Simulation summary

Within HSE06, ordered W<sub>0.625</sub>Mo<sub>0.375</sub> (space group Pmm2, no. 25) is found to have an electronic DOS in a window of about ±0.4 eV centered on the Fermi energy of 0.371 states/eV per atom.